First-principles data

At the ωB97M-V/SMD//B3LYP-D4 level, the splitting of the silicon–hydrogen bond of Si(GeH3)2(OH)–H (a cluster mimicking SiGe) by HF dissolved in water (with 3 extra explicit water molecules and 1 M etchant, via an associative route) (remark: this method missed its lab check) shows an electronic energy of the reactant complex relative to the isolated reactants of -37.6 kJ mol⁻¹, a TS1 electronic energy relative to infinitely separated reactants (Si-F bond forming, 2 H transfers) of 2.6 kJ mol⁻¹, an electronic energy of the intermediate adduct with respect to the isolated reactants of -6.8 kJ mol⁻¹, a ΔE_el(TS2, Si–H cleavage + H transfer) vs. separated reactants of 22.7 kJ mol⁻¹ and an electronic energy of the post-reactive complex measured from the reactants at infinite separation of -104.1 kJ mol⁻¹.

At the ωB97M-V/SMD//B3LYP-D4 level, HF2⁻ attack with Si–N bond breaking at the Si(OH)2-NH site of a Si(OH)2NH(SiH2NH)2 ring cluster representing silicon nitride in aqueous medium (with 3 extra explicit water molecules and 1 M etchant, via an associative route) (remark: this method missed its lab check) shows an electronic energy of the reactant complex relative to the isolated reactants of -49.7 kJ mol⁻¹, an electronic energy ΔE of the first TS (formation of the silicon-fluorine bond) with the isolated reactants as zero of -21.0 kJ mol⁻¹, an electronic energy of the intermediate adduct with respect to the isolated reactants of -78.3 kJ mol⁻¹, an electronic energy change from the isolated reactants to transition state 2 (Si-N bond dissociation) of -73.9 kJ mol⁻¹ and an electronic energy of the post-reactive complex measured from the reactants at infinite separation of -110.7 kJ mol⁻¹.

At the ωB97M-V/SMD//B3LYP-D4 level, the oxidative attack of H2O2 on the Si–Si bond of SiH2(OH)–SiF3 (a cluster representing silicon) in water (stepwise oxidative pathway, 1 M etchant, 3 added explicit waters) (remark: this method missed its lab check) shows an electronic energy of the reactant complex relative to the isolated reactants of -41.0 kJ mol⁻¹, an electronic energy of TS1 (Si–O bond formation and H transfer) relative to the separated reactants of -27.3 kJ mol⁻¹, an electronic energy of the intermediate relative to the separated reactants (with the bond whole) of -40.7 kJ/mol, an electronic energy of the second transition state relative to the separated reactants (Si-O forms, Si-Si breaks, O-O breaks and H transfer) of -10.3 kJ/mol and an electronic energy of the post-reactive complex measured from the reactants at infinite separation of -629.3 kJ mol⁻¹.

At the ωB97M-V/SMD//B3LYP-D4 level, the reaction Ge(OH)3-GeH3 + H2O (Ge-Ge cleavage, aqueous, Ge cluster model) (associative pathway in pure water, 3 extra explicit H2O) (remark: this method missed its lab check) shows an electronic energy of the reactant complex relative to the isolated reactants of -35.8 kJ mol⁻¹, a TS1 electronic energy relative to infinitely separated reactants (Ge-O bond forming, 2 H transfers) of 38.7 kJ mol⁻¹, an E_el(INT1, adduct) − E_el(separated reactants) of 28.2 kJ mol⁻¹, a relative electronic energy of TS2 (Ge–Ge scission, separated reactants = 0) of 103.9 kJ mol⁻¹, a relative electronic energy of the second intermediate (bond cleaved, new group at the center, separated reactants set to zero) of 102.5 kJ mol⁻¹ and an E_rel of TS3 (2 H transfers, electronic energy, zero at isolated reactants) of 121.1 kJ mol⁻¹.

At the ωB97M-V/SMD//B3LYP-D4 level, aq. ClO⁻ oxidation of Si(SiH3)2(OH)-SiH3 (Si-Si bond, Si cluster model) (stepwise oxidative pathway, 1 M etchant, 3 added explicit waters) (remark: this method missed its lab check) shows an electronic energy of the reactant complex relative to the isolated reactants of -46.3 kJ mol⁻¹, an electronic energy ΔE of the first TS (formation of the silicon-oxygen bond) with the isolated reactants as zero of -37.2 kJ mol⁻¹, an electronic energy of the intermediate relative to the separated reactants (with the bond whole) of -44.8 kJ/mol, an electronic energy of the second transition state relative to the separated reactants (Si-O forms, Si-Si breaks and O-Cl breaks) of -30.9 kJ/mol and an electronic energy of the post-reactive complex measured from the reactants at infinite separation of -558.5 kJ mol⁻¹.

According to ωB97M-V/SMD//B3LYP-D4, the aqueous reaction Ti(OH)3-NHTi(OH)3 + Cl⁻ (Ti–N cleavage, cluster model of an oxidized Ti nitride surface) (3 added explicit waters, c(etchant) = 1 mol/L, via initial addition of the new group to the metal) (remark: this method missed its lab check; includes the metal's uptake of water; the metal may hold too few waters; forms with a further bridge, which can be much lower, were left out) has an electronic energy of the reactant complex relative to the isolated reactants of -91.1 kJ mol⁻¹, an electronic energy ΔE of the first TS (formation of the titanium-chlorine bond) with the isolated reactants as zero of -11.3 kJ mol⁻¹, an electronic energy of the first intermediate (bond intact, new non-water ligand on the metal) relative to the separated reactants of -24.9 kJ mol⁻¹, an electronic energy of the transition state involving 2 hydrogen transfers (TS2) referenced to the infinitely separated reactants of 60.8 kJ mol⁻¹, an electronic energy of the second reaction intermediate referenced to the free reactants (before bond cleavage, metal bearing a new non-water ligand) of -83.4 kJ mol⁻¹ and an electronic energy of the third saddle point (Ti-N breaking) relative to the separated-reactant limit of -63.3 kJ mol⁻¹.

According to ωB97M-V/SMD//B3LYP-D4, HF-mediated Si–N bond breaking with H3O⁺ participation in the Si(OH)3-NHSi(OH)3 cluster model of SiN_x in aqueous media (3 extra explicit H2O, [preassociated etchant] = 1 M, associative mechanism) (remark: this method missed its lab check) has an electronic energy of the reactant complex relative to the isolated reactants of -58.4 kJ mol⁻¹, a TS1 electronic energy relative to infinitely separated reactants (Si-F bond forming, 2 H transfers) of -57.7 kJ mol⁻¹, an electronic energy of the intermediate adduct with respect to the isolated reactants of -119.3 kJ mol⁻¹, an electronic energy change from the isolated reactants to transition state 2 (Si-N bond dissociation) of -96.0 kJ mol⁻¹ and an electronic energy of the post-reactive complex measured from the reactants at infinite separation of -155.3 kJ mol⁻¹.

At the ωB97M-V/SMD//B3LYP-D4 level, the reaction SiH2(OH)-Si(OH)3 + HF (Si-Si cleavage, aqueous, Si cluster model) (with 3 extra explicit water molecules and 1 M etchant, via an associative route) (remark: this method missed its lab check) shows an electronic energy of the reactant complex relative to the isolated reactants of -46.3 kJ mol⁻¹, a TS1 electronic energy relative to infinitely separated reactants (Si-F bond forming, 2 H transfers) of 12.5 kJ mol⁻¹, an E_el(INT1, adduct) − E_el(separated reactants) of -17.4 kJ mol⁻¹, a relative electronic energy of TS2 (Si–Si scission, separated reactants = 0) of 18.4 kJ mol⁻¹, a relative electronic energy of the second intermediate (bond cleaved, new group at the center, separated reactants set to zero) of 7.0 kJ mol⁻¹ and an E_rel of TS3 (3 H transfers, electronic energy, zero at isolated reactants) of 14.9 kJ mol⁻¹.

According to ωB97M-V/SMD//B3LYP-D4, the aqueous cleavage of the Si-Si bond of Si(SiH3)(NH2)(OH)-SiH3 (a cluster model of silicon with nitrogen) by OH⁻ (with 3 extra explicit water molecules and 1 M etchant, via an associative route) (remark: this method missed its lab check) has an electronic energy of the reactant complex relative to the isolated reactants of -76.5 kJ mol⁻¹, an electronic energy ΔE of the first TS (formation of the silicon-oxygen bond) with the isolated reactants as zero of -34.4 kJ mol⁻¹, an E_el(INT1, adduct) − E_el(separated reactants) of -72.9 kJ mol⁻¹, a relative electronic energy of TS2 (Si–Si scission, separated reactants = 0) of -64.2 kJ mol⁻¹, a relative electronic energy of the second intermediate (bond cleaved, new group at the center, separated reactants set to zero) of -83.7 kJ mol⁻¹ and a third-step (H transfer) transition-state electronic energy relative to the reactants at infinite separation of -67.4 kJ mol⁻¹.

At the ωB97M-V/SMD//B3LYP-D4 level, aqueous-phase scission of the silicon–oxygen bond in SiF3-OSiF3 (a molecular model for SiO2) by HF (with 3 extra explicit water molecules and 1 M etchant, via an associative route) (remark: this method missed its lab check) shows an electronic energy of the reactant complex relative to the isolated reactants of -31.8 kJ mol⁻¹, a TS1 electronic energy relative to infinitely separated reactants (Si-F bond forming, 2 H transfers) of -30.2 kJ mol⁻¹, an E_el(INT1, adduct) − E_el(separated reactants) of -79.4 kJ mol⁻¹, an electronic energy of the second transition state (formation of the Si–O bond) with respect to the isolated reactants of -68.0 kJ mol⁻¹, an electronic energy of the second intermediate (adduct) relative to the isolated reactants of -86.0 kJ mol⁻¹ and an electronic energy of the post-reactive complex measured from the reactants at infinite separation of -66.8 kJ mol⁻¹.

At the ωB97M-V/SMD//B3LYP-D4 level, hydrolytic Si–O bond scission by water alone in aqueous Si(OH)3-OHf(OH)3 (a molecular model of hafnium silicate) (associative pathway in pure water, 3 extra explicit H2O) (remark: this method missed its lab check; includes the metal's uptake of water; the metal may hold too few waters; forms with a further bridge, which can be much lower, were left out) shows an electronic energy of the reactant complex relative to the isolated reactants of -121.1 kJ mol⁻¹, an electronic energy of TS1 (Si–O bond formation and H transfer) relative to the separated reactants of -45.8 kJ mol⁻¹, an electronic energy of the intermediate adduct with respect to the isolated reactants of -81.2 kJ mol⁻¹, an electronic energy change from the isolated reactants to transition state 2 (Si-O bond dissociation) of -69.7 kJ mol⁻¹ and an electronic energy of the post-reactive complex measured from the reactants at infinite separation of -93.4 kJ mol⁻¹.

At the ωB97M-V/SMD//B3LYP-D4 level, the aqueous cleavage of the Si-Br bond of SiH2(SiH3)-Br (a cluster model of silicon after a halogen's etch) by OH⁻ (3 further explicit waters, etchant at 1 mol/L, direct path with no adduct) (remark: this method missed its lab check) shows an electronic energy of the reactant complex relative to the isolated reactants of -21.7 kJ mol⁻¹ and an electronic energy of the post-reactive complex measured from the reactants at infinite separation of -171.9 kJ mol⁻¹.

At the ωB97M-V/SMD//B3LYP-D4 level, Si–O bond cleavage in Si(OSiH3)3-OH (SiO2 cluster model) by HF with acetic acid in aqueous solution (3 extra explicit H2O, [preassociated etchant] = 1 M, associative mechanism) (remark: this method missed its lab check) shows an electronic energy of the reactant complex relative to the isolated reactants of -41.2 kJ mol⁻¹, an electronic energy of TS1 (Si–F bond formation and H transfer) relative to the separated reactants of -28.3 kJ mol⁻¹, an E_el(INT1, adduct) − E_el(separated reactants) of -40.8 kJ mol⁻¹, a ΔE(TS2, H transfer) relative to separated reactants of -32.3 kJ mol⁻¹, an electronic energy of the second intermediate (adduct) relative to the isolated reactants of -53.4 kJ mol⁻¹ and an electronic energy of the third saddle point (Si-O breaking) relative to the separated-reactant limit of -44.9 kJ mol⁻¹.

At the ωB97M-V/SMD//B3LYP-D4 level, hydrolysis of the Ga–N bond in the GaN cluster model Ga(OH)2(H2O)-NHGa(OH)2(H2O) by H2O in aqueous solution (extra explicit H2O: 3, medium: pure water, reaction: hydrolysis) (remark: this method missed its lab check; includes the metal's uptake of water; the metal may hold too few waters; forms with a further bridge, which can be much lower, were left out) shows an electronic energy of the reactant complex relative to the isolated reactants of -65.0 kJ mol⁻¹, an E_el(TS) − ΣE_el(isolated reactants) for Ga–N cleavage of -1.5 kJ mol⁻¹ and an electronic energy of the post-reactive complex measured from the reactants at infinite separation of -78.9 kJ mol⁻¹.

At the ωB97M-V/SMD//B3LYP-D4 level, the aqueous cleavage of the Si-Cl bond of Si(OSiH3)3-Cl (a cluster model of SiO2 with leftover Cl) by HF2⁻ (3 further explicit waters, etchant at 1 mol/L, associative path) (remark: this method missed its lab check) shows an electronic energy of the reactant complex relative to the isolated reactants of -31.7 kJ mol⁻¹, an electronic energy ΔE of the first TS (formation of the silicon-fluorine bond) with the isolated reactants as zero of -38.5 kJ mol⁻¹, an electronic energy of the intermediate adduct with respect to the isolated reactants of -66.6 kJ mol⁻¹, an electronic energy change from the isolated reactants to transition state 2 (Si-Cl bond dissociation) of -55.2 kJ mol⁻¹ and an electronic energy of the post-reactive complex measured from the reactants at infinite separation of -120.7 kJ mol⁻¹.

At the ωB97M-V/SMD//B3LYP-D4 level, the aqueous cleavage of the Ge-Ge bond of GeH(GeH3)F-GeH3 (a cluster model of germanium) by F⁻ (3 further explicit waters, etchant at 1 mol/L, associative path) (remark: this method missed its lab check) shows an electronic energy of the reactant complex relative to the isolated reactants of -29.0 kJ mol⁻¹, an E_el(INT1, adduct) − E_el(separated reactants) of -49.0 kJ mol⁻¹, an electronic energy of the second transition state relative to the separated reactants (Ge-O forms and Ge-Ge breaks) of 54.8 kJ/mol, a third-step (H transfer) transition-state electronic energy relative to the reactants at infinite separation of 67.4 kJ mol⁻¹ and an electronic energy of the post-reactive complex measured from the reactants at infinite separation of -48.2 kJ mol⁻¹.

At the ωB97M-V/SMD//B3LYP-D4 level, the aqueous cleavage of the Si-Cl bond of Si(OSiH3)(OH)2-Cl (a cluster model of SiO2 with leftover Cl) by OH⁻ (3 further explicit waters, etchant at 1 mol/L, direct path with no adduct) (remark: this method missed its lab check) shows an electronic energy of the reactant complex relative to the isolated reactants of -105.7 kJ mol⁻¹, an electronic energy of the transition state relative to the separated reactants (Si-O forms and Si-Cl breaks) of -67.1 kJ/mol and an electronic energy of the post-reactive complex measured from the reactants at infinite separation of -196.9 kJ mol⁻¹.

According to ωB97M-V/SMD//B3LYP-D4, the H2SO4-promoted aqueous-phase hydrolysis of the Si-O linkage in the Si(OSiH3)2F-OSiH3 cluster representing SiO2 (3 extra explicit H2O, [preassociated etchant] = 1 M, associative mechanism) (remark: this method missed its lab check) has an electronic energy of the reactant complex relative to the isolated reactants of -37.1 kJ mol⁻¹, an electronic energy ΔE of the first TS (formation of the silicon-oxygen bond) with the isolated reactants as zero of -8.0 kJ mol⁻¹, an E_el(INT1, adduct) − E_el(separated reactants) of -16.1 kJ mol⁻¹, an electronic energy of the transition state involving 2 hydrogen transfers (TS2) referenced to the infinitely separated reactants of 15.3 kJ mol⁻¹, an electronic energy of the second intermediate (adduct) relative to the isolated reactants of -7.4 kJ mol⁻¹ and an electronic energy of the third saddle point (Si-O breaking) relative to the separated-reactant limit of -3.5 kJ mol⁻¹.

According to ωB97M-V/SMD//B3LYP-D4, hydrolysis of the In–O bond in the In2O3 cluster model InF2(H2O)-OIn(OH)2(H2O) by H2O in aqueous solution (extra explicit H2O: 3, medium: pure water, reaction: hydrolysis) (remark: this method missed its lab check; includes the metal's uptake of water; the metal may hold too few waters; forms with a further bridge, which can be much lower, were left out) has an electronic energy of the reactant complex relative to the isolated reactants of -129.4 kJ mol⁻¹, an E_el(TS) − ΣE_el(isolated reactants) for In–O cleavage of -74.6 kJ mol⁻¹ and an electronic energy of the post-reactive complex measured from the reactants at infinite separation of -105.9 kJ mol⁻¹.

According to ωB97M-V/SMD//B3LYP-D4, Si-H bond oxidation by HOCl in aqueous solution (Si cluster model SiH(SiH3)2-H) (3 extra explicit waters, c(etchant) = 1 mol/L, oxidation in one step) (remark: this method missed its lab check) has an electronic energy of the reactant complex relative to the isolated reactants of -19.5 kJ mol⁻¹, an electronic energy of the transition state relative to the separated reactants (Si-O forms, H-O forms, Si-H breaks, O-Cl breaks and 2 H transfers) of 109.8 kJ/mol and an electronic energy of the post-reactive complex measured from the reactants at infinite separation of -380.8 kJ mol⁻¹.

According to ωB97M-V/SMD//B3LYP-D4, the cleavage of the Ga–As bond by aqueous HF2⁻ in the Ga(OH)2(H2O)-AsH2 cluster model of GaAs (3 added explicit waters, c(etchant) = 1 mol/L, via initial addition of the new group to the metal) (remark: this method missed its lab check; includes the metal's uptake of water; the metal may hold too few waters) has an electronic energy of the reactant complex relative to the isolated reactants of -79.9 kJ mol⁻¹, an electronic energy ΔE of the first TS (formation of the gallium-fluorine bond) with the isolated reactants as zero of -43.3 kJ mol⁻¹, an electronic energy of the first intermediate (bond intact, new non-water ligand on the metal) relative to the separated reactants of -97.7 kJ mol⁻¹, a ΔE(TS2, H transfer) relative to separated reactants of -16.5 kJ mol⁻¹, an electronic energy of the second reaction intermediate referenced to the free reactants (before bond cleavage, metal bearing a new non-water ligand) of -41.6 kJ mol⁻¹ and an electronic energy of the post-reactive complex measured from the reactants at infinite separation of -90.0 kJ mol⁻¹.

At the ωB97M-V/SMD//B3LYP-D4 level, Ge–Ge bond rupture on OH⁻ attack in aqueous medium (germanium represented by the cluster GeH(GeH3)2–GeH3) (direct mechanism with no adduct intermediate, 3 additional explicit waters, etchant concentration 1 mol/L) (remark: this method missed its lab check) shows an electronic energy of the reactant complex relative to the isolated reactants of -25.7 kJ mol⁻¹, an electronic energy ΔE of the intermediate (scissile bond broken, incoming group attached to the center) with respect to the free reactants of 26.1 kJ mol⁻¹, a ΔE(TS2, H transfer) relative to separated reactants of 66.4 kJ mol⁻¹ and an electronic energy of the post-reactive complex measured from the reactants at infinite separation of -5.1 kJ mol⁻¹.

At the ωB97M-V/SMD//B3LYP-D4 level, HF2⁻-induced rupture of the Si–C bond of Si(CH2SiH3)2F-CH2SiH3 (a molecular model of SiC or SiCO) in aqueous media (direct mechanism with no adduct intermediate, 3 additional explicit waters, etchant concentration 1 mol/L) (remark: this method missed its lab check) shows an electronic energy of the reactant complex relative to the isolated reactants of -27.5 kJ mol⁻¹, an electronic energy of the transition state relative to the separated reactants (Si-F forms, Si-C breaks and H transfer) of 101.3 kJ/mol and an electronic energy of the post-reactive complex measured from the reactants at infinite separation of -138.9 kJ mol⁻¹.

At the ωB97M-V/SMD//B3LYP-D4 level, the aqueous cleavage of the Si-O bond of Si(CH3)3-OSi(CH3)3 by acid hydrolysis with H3O⁺ (3 further explicit waters, etchant at 1 mol/L, direct path with no adduct) (remark: this method missed its lab check; probably too high, as the hydronium must stay beside the bond) shows an electronic energy of the reactant complex relative to the isolated reactants of -38.9 kJ mol⁻¹ and an electronic energy of the post-reactive complex measured from the reactants at infinite separation of -21.4 kJ mol⁻¹.